First-principles data

With r²SCAN+rVV10, we obtain for monoclinic PuCaNa2Se4 (P2/m) a largest sphere-integrated spin magnetisation of 4.21 μ_B.
With r²SCAN+rVV10, we obtain for triclinic C13H16N2S (P-1) a Vzz(S) of 21.6 ×10²¹ V/m², a S quadrupolar asymmetry parameter ηQ of 0.56, a S quadrupolar coupling constant CQ (absolute value) of 36.3 MHz and a max. NQR freq. (S) of 19.1 MHz.
Calculations on hexagonal ScHCl2 (P63/mmc) with r²SCAN+rVV10 yield an effective mass of electrons in the (001) plane of 4.0 m₀ and an effective mass of electrons along the crystallographic c axis of 2.5 m₀.
Calculations on trigonal TiCoTeO6 (P-31c) with r²SCAN+U yield an effective mass of electrons in the (001) plane of 0.90 m₀ and an effective mass of electrons along the crystallographic c axis of 5.1 m₀.
Calculations on cubic Sn4Rb3Br12 (Im-3) with r²SCAN+rVV10 yield a σ_abs/V for a small spherical nanoparticle in water at λ = 400–700 nm of 7.1 μm²/μm³ and a σ_abs/V for a small spherical nanoparticle in water at λ = 700–1350 nm of 1.2 μm²/μm³.
Calculations on orthorhombic NpK2F6 (Immm) with r²SCAN+U yield a magnetization M of 0.33 μB/atom.
Calculations on trigonal WV2Se2S4 (P3m1) with r²SCAN+rVV10 yield a net magnetization of 0.13 T and a spin polarization of the density of states at the Fermi level of -44 %.
With DFT-r2SCAN, we obtain for rhombohedral CeCm4N5 (R-3m) a real relative permittivity (n² − k²) at 633 nm of 5.7 and a dielectric loss factor ε″ at 633 nm wavelength of 7.8.
With DFT-r2SCAN, we obtain for tetragonal In2Mg6Ac (P4/mmm) an average volume per atom of 25.7 Å³ per atom.
With r²SCAN+rVV10, we obtain for monoclinic KOH·4H2O (P21/c) an elastic stiffness C11 of 24.2 GPa, an elastic stiffness C12 of 15.1 GPa, an elastic stiffness C13 of 18.3 GPa, an elastic stiffness C22 of 27.3 GPa, an elastic stiffness C23 of 20.2 GPa and an elastic stiffness C33 of 42.4 GPa.
With DFT-r2SCAN, we obtain for orthorhombic CsIO4 (Pnma) an average QTAIM atomic volume of Cs of 35.8 Å^3, an average QTAIM atomic volume of I of 13.3 Å^3 and an average QTAIM atomic volume of O of 19.4 Å^3.
With DFT-r2SCAN, we obtain for rhombohedral SnRh3B (R-3m) an unscreened intraband plasma energy of 2.95 eV, an unscreened plasma energy (minimum over polarisation directions) of 2.68 eV, an energy of the lowest plasmon mode of 16.60 eV, a solar absorptance at zero transmittance of 40 %, a visible transmittance T_vis at a film thickness of 10 nm of 14 % and an energy width ΔE of the hyperbolic window of 0.00 eV.